First-principles data

LiAu$_2$ (No. 227) by DFT (LDA) (remark: doubtful: it includes the strain energy of another functional's geometry) → formation energy from the elements -0.3 eV atom⁻¹
HfZrGe$_2$ (No. 26), SL with (m, n) = (2, 2) by SevenNet-l3i5 (machine-learned potential) → bulk modulus K 127 GPa